Calculated properties

With DFT (r2SCAN), we obtain for ScZrPd$_{14}$ in P4/mmm, no. 123 an absorption of a small sphere in water (400 to 700 nm) of 13 μm²/μm³ and an absorption of a small sphere in water (700 to 1350 nm) of 5.4 μm²/μm³.
Calculations on Sr$_{2}$AgAl$_{7}$ in P$\bar{4}$m2, no. 115 with DFT (r2SCAN) yield a states at the Fermi level per eV per atom of its element (Sr 4d) of 0.29, a states at the Fermi level per eV per atom of its element (Ag 4d) of 0.059 and a states at the Fermi level per eV per atom of its element (Al 3p) of 0.22.
Calculations on Ni$_{2}$AsTe$_{2}$ in P6$_{3}$/mmc, no. 194 with r²SCAN+rVV10 yield a states at Fermi level with spin-orbit coupling of 0.56 per eV per atom.
With r²SCAN+rVV10, we obtain for AgMoBrCl$_{6}$ in P1, no. 1 a field gradient Vzz (Ag) of -7.44 ×10²¹ V/m², a field gradient's asymmetry (Ag) of 0.80, a field gradient Vzz (Mo) of 3.56 ×10²¹ V/m², a field gradient's asymmetry (Mo) of 0.88, a quadrupole coupling size (Mo) of 1.89 MHz and a highest NQR line (Mo) of 0.511 MHz.